First-principles data

SrIrRhSe6 in P312, no. 149; MVS; calculated electronic band gap: 0.0 eV
Hf2PtSe3STe2 in Cm, no. 8, +3% biaxial strain in the (001) plane, other dimensions held; rVV10; calculated electronic band gap: 0.2 eV
ZnWO4 in I4_1/a, no. 88; ωB97X; calculated electronic band gap: 8.8 eV
Ru2Si3 in P-3m1; DFT-LDA; calculated electronic band gap: 0.0 eV; vs observed: Ru2Si3 (orthorhombic, Pbcn): band gap = 0.7 eV (bulk sample, from intrinsic conduction, high-temperature resistivity)